{"compound": "one Bi atom on free-standing graphene with a divacancy whose 4 rim atoms each carry one H", "method": "HSE06+rVV10 on r2SCAN+rVV10 geometries", "remark": "not checked against measurements", "permeation barrier across the sheet, referenced to the landing site [eV]": 3.75}
{"compound": "one Li atom on a freestanding ML h-BN membrane with a single B-site vacancy (V_B)", "method": "r2SCAN+rVV10", "remark": "not checked against measurements; leaving the opening costs more", "permeation barrier across the sheet, referenced to the landing site [eV]": 1.63}
{"compound": "single Pb atom on freestanding pristine monolayer WSe2 in the 1H phase", "method": "r2SCAN+rVV10", "remark": "not checked against measurements; assumes that the spin changes freely", "permeation barrier across the sheet, referenced to the landing site [eV]": 6.45}
{"compound": "one Co atom on free-standing graphene with a 21.8° tilt boundary of pentagons and heptagons", "method": "rev-vdW-DF2 on r2SCAN+rVV10 geometries", "remark": "not checked against measurements; assumes that the spin changes freely", "permeation barrier across the sheet, referenced to the landing site [eV]": 3.47}